Simulation summary

r²SCAN run on tetragonal O6Sr2TiZr (I4/m, no. 87) finished: enthalpy of mixing ΔH_mix from the I4/mcm end members SrTiO3 and SrZrO3 = 8.193 meV/atom